crystal & symmetry & functional & assured DOS mass m$_d$* for electrons from HSE06 [mₑ] & min[E$_{CB2}$(k) − E$_{CB1}$(k)] for k near the CBM (HSE06, up to 5 eV) [eV] \\
\hline
Bi1 Cl1 Te1 & P6$_3$mc, no. 186 & HSE06 & 0.35 & 0.11 \\